Computed values

rutile NbO2 (space group P42/mnm) was studied in MACE-MPA-0 (machine-learned potential), where its stiffness matrix element C44 equals 69.62 GPa, its νH equals 0.357, its aggregate compressional wave velocity VP equals 7.602 km/s, its polycrystalline transverse sound velocity equals 3.582 km/s and its Debye temperature (elastic) equals 521.0 K. Experimentally, NbO2 (low-temperature phase (distorted rutile), I41/a) has a Debye temperature of 596 K (from elastic constants). Experimentally, NbO2 (tetragonal, I41/a) has a Poisson's ratio of 0.319 (296 K, Hill average from single-crystal constants, ultrasonic pulse), a longitudinal speed of sound of 7.832 km/s (296 K, Hill average from single-crystal constants, ultrasonic pulse) and a transverse speed of sound of 4.041 km/s (296 K, Hill average from single-crystal constants, ultrasonic pulse).